Relaxed structures from a DFT study of these cases:
- tetrakis(dimethylamido)hafnium adsorbed on a full inhibitor layer of butanethiol (bound by BuSH → C4H9S* + ½ H2; 7.0 per nm²) on bare Rh(111)
- the reaction [C4H9S]* + Hf(NMe2)4 → NMe2* + [C4H9S]Hf(NMe2)3 (Hf(NMe2)4 = tetrakis(dimethylamido)hafnium) at a full inhibitor layer of butanethiol (bound by BuSH → C4H9S* + ½ H2; 7.0 per nm²) on bare Rh(111)
- the reaction Hf(NMe2)4 → Hf(NMe2)3* + NMe2* (Hf(NMe2)4 = tetrakis(dimethylamido)hafnium) at a full inhibitor layer of butanethiol (bound by BuSH → C4H9S* + ½ H2; 7.0 per nm²) on bare Rh(111)
- the reaction Hf(NMe2)4 → C8H23HfN4* + H* (by C-H scission; Hf(NMe2)4 = tetrakis(dimethylamido)hafnium) at a full inhibitor layer of butanethiol (bound by BuSH → C4H9S* + ½ H2; 7.0 per nm²) on bare Rh(111)
- tetrakis(dimethylamido)hafnium adsorbed on a full inhibitor layer of butanethiol (bound by BuSH → C4H9S* + ½ H2; 7.0 per nm²), less one molecule per cell, on bare Rh(111)
- the reaction [C4H9S]* + Hf(NMe2)4 → NMe2* + [C4H9S]Hf(NMe2)3 (Hf(NMe2)4 = tetrakis(dimethylamido)hafnium) at a full inhibitor layer of butanethiol (bound by BuSH → C4H9S* + ½ H2; 7.0 per nm²), less one molecule per cell, on bare Rh(111)
- the reaction Hf(NMe2)4 → C8H23HfN4* + H* (by C-H scission; Hf(NMe2)4 = tetrakis(dimethylamido)hafnium) at a full inhibitor layer of butanethiol (bound by BuSH → C4H9S* + ½ H2; 7.0 per nm²), less one molecule per cell, on bare Rh(111)
- the reaction Hf(NMe2)4 → Hf(NMe2)3* + NMe2* (Hf(NMe2)4 = tetrakis(dimethylamido)hafnium) at a full inhibitor layer of butanethiol (bound by BuSH → C4H9S* + ½ H2; 7.0 per nm²), less one molecule per cell, on bare Rh(111)

They can include metastable forms and reference structures, such as a clean host or a free molecule. Learned potentials proposed many of the starting structures, and made any amorphous part.

A slab (C36H87HfN4Rh64S7, net moment 7.5 μB), relaxed in r2SCAN+rVV10 with the first 32 atoms held:
199
Lattice="10.7142 0 0 -5.3571 9.2788 0 0 0 35" pbc="T T F"
Rh 0 1.546 6
Rh 2.679 1.546 6
Rh 5.357 1.546 6
Rh 8.036 1.546 6
Rh -1.339 3.866 6
Rh 1.339 3.866 6
Rh 4.018 3.866 6
Rh 6.696 3.866 6
Rh -2.679 6.186 6
Rh 0 6.186 6
Rh 2.679 6.186 6
Rh 5.357 6.186 6
Rh -4.018 8.506 6
Rh -1.339 8.506 6
Rh 1.339 8.506 6
Rh 4.018 8.506 6
Rh 1.339 0.773 8.187
Rh 4.018 0.773 8.187
Rh 6.696 0.773 8.187
Rh 9.375 0.773 8.187
Rh 0 3.093 8.187
Rh 2.679 3.093 8.187
Rh 5.357 3.093 8.187
Rh 8.036 3.093 8.187
Rh -1.339 5.413 8.187
Rh 1.339 5.413 8.187
Rh 4.018 5.413 8.187
Rh 6.696 5.413 8.187
Rh -2.679 7.732 8.187
Rh 0 7.732 8.187
Rh 2.679 7.732 8.187
Rh 5.357 7.732 8.187
Rh 1.334 2.328 10.314
Rh 4.013 2.317 10.337
Rh 6.695 2.307 10.348
Rh 9.372 2.313 10.339
Rh 5.352 4.636 10.34
Rh 8.03 4.64 10.302
Rh 0.008 4.651 10.349
Rh 1.354 6.949 10.341
Rh -1.348 6.96 10.348
Rh 2.672 9.262 10.339
Rh 0.007 0.002 10.376
Rh 2.682 0.006 10.367
Rh 2.701 4.647 10.413
Rh 4.014 6.964 10.389
Rh 6.693 6.958 10.353
Rh -0.014 9.262 10.358
Rh 5.375 1.501 12.518
Rh 8.025 1.542 12.524
Rh -0.022 1.557 12.505
Rh 6.692 3.827 12.479
Rh -1.346 3.858 12.51
Rh 1.322 3.884 12.49
Rh -2.706 6.134 12.528
Rh -0.034 6.16 12.498
Rh 5.368 6.206 12.53
Rh 1.302 8.5 12.504
Rh 2.624 1.569 12.565
Rh 4.054 3.809 12.582
Rh -4.022 8.502 12.579
Rh -1.385 8.538 12.59
Rh 4.045 8.541 12.585
Rh 2.736 6.178 12.959
S 1.02 7.066 14.236
S 1.355 2.607 14.308
S -2.495 4.617 14.273
S 8.549 0.439 14.408
S 4.663 2.388 14.417
S -2.733 8.094 14.41
S 4.402 5.805 14.501
H 6.8 2.524 15.541
H 1.573 4.674 15.534
H -1.21 2.329 15.575
H 5.373 7.731 15.598
C 1.933 3.665 15.746
H 3.022 3.685 15.673
H -0.55 4.686 15.668
H -1.431 6.234 15.671
H -0.335 8.257 15.742
H 1.318 8.897 15.72
H 1.55 0.458 15.791
H 3.296 0.692 15.793
H -0.241 0.874 15.812
C 9.456 1.262 15.797
C 5.796 2.871 15.781
H 5.804 3.964 15.806
C -1.531 5.151 15.764
C 4.534 7.075 15.836
H 3.621 7.667 15.813
C 0.72 7.987 15.817
C -2.852 9.22 15.866
H 8.305 3.666 17.035
C -2.253 4.747 17.036
H 7.463 5.194 17.035
C 8.725 0.946 17.096
H 5.408 1.198 17.084
H 7.722 1.38 17.066
C 5.24 2.281 17.073
H 4.152 2.407 17.082
C 1.449 3.13 17.075
H 0.359 3.184 17.114
H 5.688 5.828 17.143
H 0.462 6.284 17.094
C 4.709 6.316 17.144
H 2.095 6.896 17.053
C 1.046 7.205 17.073
H -3.547 7.609 17.111
H -1.82 7.821 17.117
C -2.762 8.373 17.125
H 1.702 2.072 17.155
H 3.974 5.504 17.177
H 3.222 9.146 17.155
H 3.134 3.795 18.23
H 1.812 4.93 18.213
H -0.233 1.03 18.321
C 9.46 1.417 18.348
H -1.153 2.503 18.32
H 6.901 2.808 18.338
C 5.816 2.914 18.335
C 2.043 3.864 18.276
H 5.625 3.99 18.311
H -0.504 4.754 18.286
C -1.514 5.173 18.3
H -1.385 6.256 18.279
C 0.77 8.028 18.335
H -0.263 8.386 18.306
H 1.388 8.928 18.315
H 1.535 0.438 18.404
H 3.262 0.685 18.415
C 4.561 7.164 18.4
H 3.585 7.65 18.38
H 5.298 7.974 18.397
C -2.867 9.187 18.408
C 5.25 2.328 19.62
C 1.561 3.319 19.616
C -2.199 4.794 19.605
H 7.488 5.161 19.629
C 1.009 7.283 19.643
C 8.807 1.013 19.665
H 5.411 1.247 19.672
H 7.786 1.392 19.744
H 1.776 2.252 19.714
H 4.174 2.499 19.698
H 0.482 3.446 19.736
H 3.927 5.557 19.715
H 0.387 6.388 19.723
C 4.675 6.354 19.686
H 2.049 6.964 19.74
H -3.497 7.534 19.659
C -2.779 8.356 19.68
H 8.479 3.714 19.756
H 5.654 5.88 19.779
H -1.786 7.923 19.824
H 3.404 9.208 19.782
H 2.047 3.831 20.45
H 9.372 1.412 20.513
H 5.717 2.776 20.502
H -1.672 5.23 20.457
H 0.777 7.917 20.503
H 4.53 6.983 20.568
H -2.999 8.964 20.56
H 3.843 1.152 21.719
H 1.663 5.51 21.845
H 6.326 0.603 21.88
H -0.333 3.968 21.946
H -2.79 6.789 21.972
H -4.299 7.518 22.53
H 6.671 5.766 22.683
C 3.77 0.834 22.769
C -3.549 6.747 22.766
C 6.107 0.348 22.928
H 2.762 0.444 22.932
C 1.43 5.719 22.899
C -0.523 4.338 22.965
H -1.604 4.322 23.129
H 1.839 6.709 23.127
N -0.593 9.116 23.105
N 0.007 5.67 23.164
H 1.496 8.893 23.249
H 3.883 1.74 23.386
H 6.273 1.26 23.524
H 1.982 4.988 23.512
H -0.067 3.612 23.658
Hf -0.953 7.291 23.962
N -2.944 6.948 24.067
H 6.057 7.702 25.043
C -3.905 6.906 25.143
H 6.267 5.949 25.167
N -0.267 7.461 25.866
H 4.805 0.258 25.985
H 0.188 5.422 26.077
H -3.402 7.034 26.103
C 0.237 6.351 26.649
C -0.185 8.709 26.597
H 1.285 6.508 26.948
H 0.85 8.94 26.892
H -0.785 8.678 27.519
H -0.345 6.212 27.572

A slab (C36H87HfN4Rh64S7, net moment 7.5 μB), relaxed in r2SCAN+rVV10 with the first 32 atoms held:
199
Lattice="10.7142 0 0 -5.3571 9.2788 0 0 0 35" pbc="T T F"
Rh 0 1.546 6
Rh 2.679 1.546 6
Rh 5.357 1.546 6
Rh 8.036 1.546 6
Rh -1.339 3.866 6
Rh 1.339 3.866 6
Rh 4.018 3.866 6
Rh 6.696 3.866 6
Rh -2.679 6.186 6
Rh 0 6.186 6
Rh 2.679 6.186 6
Rh 5.357 6.186 6
Rh -4.018 8.506 6
Rh -1.339 8.506 6
Rh 1.339 8.506 6
Rh 4.018 8.506 6
Rh 1.339 0.773 8.187
Rh 4.018 0.773 8.187
Rh 6.696 0.773 8.187
Rh 9.375 0.773 8.187
Rh 0 3.093 8.187
Rh 2.679 3.093 8.187
Rh 5.357 3.093 8.187
Rh 8.036 3.093 8.187
Rh -1.339 5.413 8.187
Rh 1.339 5.413 8.187
Rh 4.018 5.413 8.187
Rh 6.696 5.413 8.187
Rh -2.679 7.732 8.187
Rh 0 7.732 8.187
Rh 2.679 7.732 8.187
Rh 5.357 7.732 8.187
Rh 1.335 2.327 10.314
Rh 4.013 2.316 10.336
Rh 6.695 2.307 10.348
Rh 9.372 2.314 10.339
Rh 5.352 4.635 10.34
Rh 8.031 4.639 10.302
Rh 1.354 6.949 10.341
Rh -1.348 6.961 10.349
Rh 2.672 9.262 10.338
Rh 0.007 0.002 10.376
Rh 2.682 0.007 10.37
Rh 2.701 4.646 10.413
Rh 0.009 4.651 10.351
Rh 4.014 6.964 10.387
Rh 6.694 6.959 10.353
Rh -0.014 9.262 10.358
Rh 5.375 1.5 12.518
Rh 8.025 1.543 12.523
Rh -0.022 1.557 12.501
Rh 6.693 3.827 12.48
Rh -1.346 3.858 12.512
Rh 1.321 3.883 12.492
Rh -2.706 6.134 12.526
Rh -0.035 6.16 12.497
Rh 5.37 6.206 12.526
Rh 1.302 8.5 12.501
Rh 2.622 1.569 12.569
Rh 4.055 3.808 12.581
Rh -4.021 8.503 12.584
Rh -1.387 8.538 12.596
Rh 4.046 8.541 12.582
Rh 2.736 6.179 12.943
S 1.019 7.064 14.235
S 1.36 2.615 14.317
S -2.49 4.622 14.276
S 8.551 0.439 14.403
S 4.665 2.387 14.418
S -2.736 8.1 14.421
S 4.397 5.803 14.489
H 6.803 2.527 15.54
H 1.584 4.678 15.546
H -1.201 2.326 15.568
H 5.37 7.731 15.581
H 3.033 3.689 15.682
H -0.536 4.693 15.661
H -1.424 6.237 15.674
H -0.354 8.261 15.722
H 1.293 8.918 15.697
H 1.556 0.465 15.814
H 3.303 0.689 15.816
H -0.237 0.868 15.803
C 9.461 1.259 15.79
C 5.799 2.874 15.78
C 1.944 3.669 15.755
H 5.808 3.967 15.803
C -1.519 5.154 15.765
C 4.531 7.074 15.82
H 3.617 7.666 15.799
C 0.704 8.004 15.801
C -2.849 9.221 15.886
H 8.331 3.66 17.032
C -2.232 4.742 17.038
H 7.481 5.184 17.043
H 2.087 6.93 17.04
C 8.732 0.945 17.089
H 5.411 1.204 17.086
H 7.732 1.387 17.064
C 5.246 2.287 17.076
H 4.159 2.417 17.091
C 1.461 3.134 17.087
H 0.371 3.182 17.122
H 5.688 5.828 17.123
H 0.458 6.311 17.092
C 4.708 6.315 17.126
C 1.037 7.234 17.062
H -3.547 7.602 17.117
H -1.82 7.812 17.129
C -2.762 8.365 17.141
H 3.22 9.146 17.144
H 1.721 2.078 17.172
H 3.974 5.502 17.16
H 3.14 3.816 18.237
H 1.811 4.943 18.217
H -0.219 1.014 18.303
C 9.476 1.405 18.34
H -1.132 2.491 18.319
H 6.918 2.81 18.329
C 5.833 2.919 18.333
C 2.049 3.878 18.285
H 5.645 3.995 18.308
H -0.482 4.754 18.291
C -1.495 5.165 18.305
H -1.377 6.249 18.293
C 0.764 8.064 18.317
H -0.271 8.415 18.299
H 1.377 8.968 18.288
H 1.534 0.412 18.443
C 4.562 7.162 18.382
H 3.589 7.654 18.359
H 5.303 7.967 18.384
C -2.867 9.161 18.438
H 3.261 0.66 18.457
C 5.274 2.336 19.621
C 1.576 3.334 19.63
C -2.188 4.768 19.601
H 7.488 5.102 19.597
C 1.025 7.323 19.621
C 8.831 0.996 19.66
H 5.436 1.255 19.672
H 1.781 2.265 19.719
H 4.198 2.506 19.703
H 3.909 5.56 19.694
H 5.641 5.855 19.74
C 4.67 6.346 19.662
H 0.39 6.44 19.723
H 2.061 6.984 19.683
H -3.477 7.47 19.653
C -2.776 8.307 19.697
H 7.815 1.384 19.754
H 0.501 3.475 19.769
H 8.517 3.687 19.751
H -1.777 7.888 19.839
H 3.419 9.19 19.765
H 9.41 1.379 20.504
H 5.746 2.785 20.501
H 2.083 3.838 20.457
H -1.703 5.225 20.47
H 0.835 7.961 20.487
H 4.546 6.97 20.551
H -3.011 8.887 20.593
H 3.651 1.139 21.685
H 6.714 5.362 21.737
H 1.942 5.867 21.732
H 5.158 0.266 21.978
H 0.591 4.891 22.32
H -4.007 7.034 22.318
C 4.298 0.725 22.472
C 1.355 5.611 22.625
C 6.864 5.997 22.621
H 2.238 8.172 22.625
H 8.456 3.791 22.655
H 4.665 1.58 23.065
H 1.696 0.68 23.155
N -2.53 5.828 23.178
N 0.746 6.782 23.21
H 2.037 5.108 23.328
H 6.078 5.725 23.345
N -1.759 9.038 23.286
C -2.26 4.45 23.537
C 1.723 7.805 23.527
Hf -1.151 7.169 23.825
C 2.423 0.334 23.907
H -1.277 4.356 24.017
H 1.244 8.674 23.999
H 7.709 4.057 24.246
H 2.494 7.439 24.222
H 2.67 1.196 24.545
H -3.443 8.875 24.538
H -3.289 6.6 25.87
N -1.229 7.012 25.862
H 0.814 7.338 26.229
C -2.462 6.748 26.571
C -0.115 7.151 26.773
H -2.389 5.839 27.189
H -2.736 7.575 27.244
H 0.033 6.241 27.376
H -0.264 7.983 27.478

A slab (C32H78HfN4Rh64S6, net moment 7.2 μB), relaxed in r2SCAN+rVV10 with the first 32 atoms held:
185
Lattice="10.7142 0 0 -5.3571 9.2788 0 0 0 35" pbc="T T F"
Rh 0 1.546 6
Rh 2.679 1.546 6
Rh 5.357 1.546 6
Rh 8.036 1.546 6
Rh -1.339 3.866 6
Rh 1.339 3.866 6
Rh 4.018 3.866 6
Rh 6.696 3.866 6
Rh -2.679 6.186 6
Rh 0 6.186 6
Rh 2.679 6.186 6
Rh 5.357 6.186 6
Rh -4.018 8.506 6
Rh -1.339 8.506 6
Rh 1.339 8.506 6
Rh 4.018 8.506 6
Rh 1.339 0.773 8.187
Rh 4.018 0.773 8.187
Rh 6.696 0.773 8.187
Rh 9.375 0.773 8.187
Rh 0 3.093 8.187
Rh 2.679 3.093 8.187
Rh 5.357 3.093 8.187
Rh 8.036 3.093 8.187
Rh -1.339 5.413 8.187
Rh 1.339 5.413 8.187
Rh 4.018 5.413 8.187
Rh 6.696 5.413 8.187
Rh -2.679 7.732 8.187
Rh 0 7.732 8.187
Rh 2.679 7.732 8.187
Rh 5.357 7.732 8.187
Rh 1.329 2.32 10.347
Rh 4.013 2.319 10.324
Rh 9.369 2.322 10.348
Rh 5.353 4.626 10.341
Rh 8.027 4.638 10.31
Rh 1.347 6.947 10.346
Rh 6.688 6.952 10.35
Rh -2.681 9.272 10.338
Rh 2.672 9.265 10.342
Rh 5.351 9.268 10.344
Rh 6.7 2.313 10.361
Rh 2.689 4.649 10.402
Rh 0.01 4.652 10.364
Rh -1.346 6.96 10.356
Rh 4.013 6.951 10.362
Rh -0.017 9.263 10.354
Rh 5.379 1.517 12.522
Rh 2.622 1.57 12.485
Rh 1.323 3.837 12.498
Rh 6.696 3.84 12.485
Rh -2.712 6.168 12.507
Rh -0.02 6.161 12.525
Rh 5.359 6.195 12.539
Rh -4.028 8.508 12.544
Rh 1.309 8.527 12.493
Rh 4.03 8.497 12.492
Rh 8.024 1.54 12.559
Rh 0.003 1.563 12.557
Rh 4.01 3.821 12.573
Rh -1.325 3.875 12.554
Rh -1.395 8.558 12.613
Rh 2.702 6.167 12.977
S 1.065 7.167 14.246
S 9.37 0.968 14.294
S 4.46 2.399 14.348
S -2.454 4.777 14.286
S -2.83 8.321 14.447
S 4.359 5.795 14.506
H 2.622 1.258 15.502
H -1.321 6.5 15.526
H 1.026 0.493 15.594
H 6.513 2.239 15.577
H 5.895 3.905 15.585
H -0.019 8.732 15.632
H 1.723 9.038 15.588
C 2.097 0.324 15.71
H -0.148 2.502 15.727
H 8.824 2.846 15.675
C 5.621 2.857 15.713
H 5.476 7.555 15.695
C -1.145 2.059 15.79
H -0.623 4.892 15.845
C -1.552 5.461 15.759
C 4.514 7.057 15.849
H 3.726 7.804 15.754
C 0.965 8.267 15.753
H -3.323 5.963 16.841
C 4.924 2.595 17.035
C -2.432 5.34 16.986
H 10.056 0.424 17.097
H 8.358 0.826 17.052
C 9.361 1.268 17.063
H 4.61 1.547 17.072
H 4.006 3.195 17.079
H 7.92 4.312 17.075
H 0.464 6.68 17.112
C 1.119 7.553 17.08
H -1.851 8.783 17.096
C -2.917 9.032 17.076
H 5.276 5.554 17.171
H 3.539 5.687 17.187
C 4.46 6.284 17.159
H 2.136 7.176 17.181
H -3.441 8.079 17.211
H 2.658 1.614 18.146
H 6.781 0.102 18.178
C 2.1 0.678 18.239
H 1.046 0.951 18.173
H 6.718 2.323 18.189
C 5.792 2.905 18.248
H 6.092 3.955 18.216
H -1.426 6.799 18.196
C 0.799 8.485 18.25
H -0.23 8.842 18.15
C -1.192 2.124 18.315
H -0.211 2.612 18.3
H 8.79 2.934 18.293
C -1.717 5.748 18.27
H -0.787 5.175 18.361
C 4.541 7.148 18.411
H 5.495 7.685 18.423
H 3.769 7.922 18.375
H -3.499 6.109 19.444
C -2.562 5.553 19.52
C 2.366 0.046 19.599
H 8.383 0.821 19.623
C 9.356 1.322 19.598
C 5.086 2.622 19.565
H 4.144 3.174 19.626
C 0.981 7.849 19.621
H 10.121 0.545 19.677
H 4.854 1.56 19.672
H 7.9 4.5 19.673
H 3.425 5.801 19.692
C 4.384 6.327 19.685
H 0.379 6.943 19.72
H -3.604 8.431 19.745
H -1.947 9.017 19.705
H 5.165 5.569 19.771
H 2.022 7.573 19.797
H 1.393 3.337 20.03
H 2.135 0.739 20.412
H 5.697 2.918 20.422
H -2.042 5.906 20.414
H 0.685 8.537 20.417
H 9.423 1.954 20.486
H 4.428 6.956 20.579
H -0.105 3.999 20.711
C 0.963 3.862 20.899
H 1.431 4.859 20.935
H 3.093 2.361 21.622
H 7.261 1.483 21.777
H 0.142 0.039 21.887
H 7.579 3.946 22.038
N 1.177 3.135 22.127
C 2.59 2.947 22.404
H 3.121 3.909 22.484
H -3.874 8.407 22.59
H 8.269 0.392 22.741
C 7.761 1.359 22.749
C -4.883 8.798 22.794
H 5.164 7.933 22.935
N 8.7 2.428 23.004
C 8.052 3.724 23.007
H -1.937 4.522 23.205
H 2.735 2.413 23.352
H 6.971 1.319 23.516
Hf -0.052 2.344 23.55
H 7.268 3.793 23.778
N 0.448 0.408 23.938
H 1.844 4.633 24.72
H -3.399 8.706 25.05
C -4.446 9.036 25.141
N 0.221 3.42 25.249
H 5.67 8.143 25.375
C 1.169 4.464 25.561
H 0.665 5.417 25.783
H 0.85 0.439 25.992
H 9.278 2.409 26.061
C -0.715 3.189 26.331
H 1.779 4.21 26.441
H -1.288 4.095 26.58
H -0.205 2.861 27.249

A slab (C32H78HfN4Rh64S6, net moment 7.2 μB), relaxed in r2SCAN+rVV10 with the first 32 atoms held:
185
Lattice="10.7142 0 0 -5.3571 9.2788 0 0 0 35" pbc="T T F"
Rh 0 1.546 6
Rh 2.679 1.546 6
Rh 5.357 1.546 6
Rh 8.036 1.546 6
Rh -1.339 3.866 6
Rh 1.339 3.866 6
Rh 4.018 3.866 6
Rh 6.696 3.866 6
Rh -2.679 6.186 6
Rh 0 6.186 6
Rh 2.679 6.186 6
Rh 5.357 6.186 6
Rh -4.018 8.506 6
Rh -1.339 8.506 6
Rh 1.339 8.506 6
Rh 4.018 8.506 6
Rh 1.339 0.773 8.187
Rh 4.018 0.773 8.187
Rh 6.696 0.773 8.187
Rh 9.375 0.773 8.187
Rh 0 3.093 8.187
Rh 2.679 3.093 8.187
Rh 5.357 3.093 8.187
Rh 8.036 3.093 8.187
Rh -1.339 5.413 8.187
Rh 1.339 5.413 8.187
Rh 4.018 5.413 8.187
Rh 6.696 5.413 8.187
Rh -2.679 7.732 8.187
Rh 0 7.732 8.187
Rh 2.679 7.732 8.187
Rh 5.357 7.732 8.187
Rh 1.328 2.32 10.347
Rh 4.012 2.318 10.324
Rh 9.368 2.322 10.349
Rh 5.353 4.625 10.341
Rh 8.027 4.638 10.309
Rh 1.347 6.946 10.346
Rh 6.688 6.951 10.349
Rh -2.681 9.271 10.337
Rh 2.672 9.264 10.342
Rh 5.35 9.268 10.343
Rh 6.7 2.312 10.362
Rh 2.688 4.649 10.402
Rh 0.01 4.651 10.363
Rh -1.346 6.959 10.356
Rh 4.013 6.95 10.363
Rh -0.016 9.263 10.353
Rh 5.379 1.517 12.524
Rh 2.622 1.57 12.485
Rh 1.324 3.836 12.498
Rh 6.695 3.84 12.485
Rh -2.711 6.167 12.507
Rh -0.02 6.16 12.525
Rh 5.359 6.194 12.538
Rh -4.029 8.507 12.541
Rh 1.309 8.527 12.493
Rh 4.03 8.497 12.493
Rh 8.025 1.54 12.562
Rh 0.002 1.562 12.558
Rh 4.01 3.82 12.576
Rh -1.325 3.874 12.554
Rh -1.393 8.557 12.611
Rh 2.701 6.168 12.977
S 1.067 7.164 14.247
S 9.372 0.967 14.3
S -2.456 4.775 14.286
S 4.463 2.401 14.352
S -2.827 8.322 14.44
S 4.361 5.801 14.506
H 2.628 1.257 15.502
H -1.335 6.501 15.533
H 1.035 0.485 15.609
H 6.519 2.25 15.578
H 5.89 3.912 15.59
H 0.029 8.768 15.625
H 1.781 9.013 15.594
C 2.109 0.32 15.71
H -0.127 2.5 15.715
H 8.847 2.848 15.683
C 5.623 2.861 15.716
H 5.477 7.57 15.688
C -1.124 2.059 15.793
C -1.563 5.461 15.764
C 4.518 7.07 15.845
H 3.728 7.814 15.752
C 0.996 8.269 15.752
H -0.633 4.895 15.855
H -3.347 5.948 16.83
C 4.929 2.591 17.038
C -2.453 5.333 16.983
H 10.08 0.428 17.11
H 8.385 0.853 17.088
C 9.394 1.28 17.077
H 4.623 1.54 17.074
H 4.006 3.183 17.083
H 7.906 4.302 17.068
H 0.414 6.711 17.111
C 1.113 7.549 17.08
H -1.813 8.774 17.064
C -2.882 9.015 17.063
H 5.284 5.569 17.167
H 3.549 5.689 17.171
C 4.465 6.294 17.153
H 2.11 7.12 17.183
H -3.396 8.054 17.19
H -0.171 8.91 18.135
H 6.867 0.077 18.187
H 1.08 0.862 18.233
H 2.666 1.585 18.164
H 6.735 2.352 18.184
H 6.068 3.967 18.227
H -1.489 6.804 18.216
C 0.835 8.496 18.248
C 2.145 0.628 18.253
C -1.122 2.158 18.31
H -0.126 2.613 18.271
C 5.793 2.91 18.251
H 8.885 2.989 18.271
C -1.755 5.745 18.276
H -0.811 5.194 18.365
C 4.526 7.146 18.415
H 3.762 7.928 18.371
H 5.486 7.672 18.461
H 7.153 6.025 19.437
C -2.601 5.51 19.519
C 9.415 1.409 19.625
C 5.104 2.599 19.571
H 4.135 3.103 19.634
H 3.366 5.775 19.619
C 0.964 7.846 19.618
C -2.871 9.242 19.58
H 10.143 0.6 19.729
H 8.417 0.965 19.697
H 4.924 1.527 19.683
H 7.906 4.447 19.668
C 4.323 6.301 19.666
H 0.315 6.972 19.704
H -3.417 8.301 19.69
H -1.807 9.002 19.65
H 5.101 5.541 19.767
H 1.986 7.517 19.809
H 0.707 4.227 19.983
H 2.227 0.596 20.432
H 5.704 2.928 20.423
H -2.104 5.883 20.418
H 0.689 8.544 20.414
H -1.175 2.082 20.478
H 1.358 2.649 20.459
H 4.327 6.908 20.575
C 1.262 3.691 20.769
H 2.271 4.131 20.806
H -4.589 8.205 21.625
H -0.195 5.735 21.759
H 7.155 1.944 22.003
H 8.017 3.493 22.013
N 0.595 3.788 22.047
H 4.592 8.91 22.156
C 0.442 5.173 22.456
H 1.412 5.694 22.5
C 5.608 8.665 22.478
C 7.658 2.681 22.648
H -2.466 9.121 22.55
N 0.941 0.57 22.944
H 6.895 3.091 23.327
H 5.538 7.894 23.263
C 2.291 0.26 23.373
N 8.754 2.085 23.372
Hf 0.046 2.354 23.387
H -0.014 5.238 23.45
H 7.826 0.198 23.665
H 2.804 1.159 23.728
C 8.32 1.001 24.233
H -3.054 8.804 24.192
H 2.493 3.593 24.407
H 9.176 0.545 24.751
H 7.618 1.344 25.007
N 0.646 3.003 25.227
C 1.978 3.554 25.373
H 1.95 4.582 25.766
H 2.601 2.958 26.058
H -1.087 2.615 26.342
C -0.078 3.012 26.477
H -0.173 4.03 26.883
H 0.423 2.404 27.246
